Computed values

Ga4CaBaO8 [P-31m, #162] by r2SCAN meta-GGA -> E(VB) − E(VB−1) 0.00 eV
Ge2As2Te5 [P-3m1] by r2SCAN+rVV10 -> E(VB) − E(VB−1) 0.23 eV
InScAg2Se4 [I-4, #82] by r2SCAN+rVV10 -> E(VB) − E(VB−1) 0.08 eV
LaSr2LiTe4 [P2/m, #10] by r2SCAN+rVV10 -> E(VB) − E(VB−1) 0.01 eV
Tb3SbO7 [Cmcm, #63] by r2SCAN meta-GGA -> E(VB) − E(VB−1) 0.09 eV
GaSnSbO6 [P-31c] by r2SCAN meta-GGA -> E(VB) − E(VB−1) 0.00 eV
γ-WAg2O4 by r2SCAN meta-GGA -> E(VB) − E(VB−1) 0.00 eV
HfCaNa2O4 [P2/m, #10] by r2SCAN meta-GGA -> E(VB) − E(VB−1) 0.14 eV
LiAc(CN2)2 [P21/m] by r2SCAN meta-GGA -> E(VB) − E(VB−1) 0.13 eV
ZnRa2P2 [Ibam, #72] by r2SCAN+rVV10 -> E(VB) − E(VB−1) 0.14 eV
BaS2H2 [P-3m1, #164] by r2SCAN+rVV10 -> E(VB) − E(VB−1) 0.00 eV
Al2CdB28 [P1, #1] by r2SCAN meta-GGA -> E(VB) − E(VB−1) 0.02 eV